| Formula | Space group | Method | Remark | Result |
|---|---|---|---|---|
| AlAsSnSe | No. 156 | PBEsol+D3(BJ) | doubtful: it relaxed to a cell whose proportions differ from the given one's by over 8% | V/N 25.0 A^3/atom |
| K₂NaSc₃Se₆ | No. 8 | vdW-DF3-opt2 | doubtful | CBM effective mass 0.84 m0 |